When the band of the antisymmetric N-H stretch of weakly hydrogen-bonded NH2 bonded to Si (mixed with the symmetric N-H stretch of hydrogen-bonded NH2 bonded to Si; one mode per cell) on a-Si₃N₄ with NH₂ and NH surface densities of 4.3 and 4.3 nm⁻² (cell covering 1.2 square nanometres) is calculated with PBEsol (remark: one small patch, and a learned potential made the glass), the mean length of the stretching bonds is 1.029 Å.
We ran PBEsol on the band of the C-H stretch of CH3 bonded to N (mixed with the antisymmetric C-H stretch of CH3 bonded to C; the higher in wavenumber of 2 such; 2 modes per cell) at the reacting site after the step N-H* + Hf(NEtMe)4 → N-Hf(NEtMe)3* + HNEtMe on α-cristobalite SiO2(101) with 4.9 NH2 per nm² (1.6 nm² cell) (remark: one of several forms of this termination; the product may have lower forms) and found that its mean length of the stretching bonds is 1.104 Å.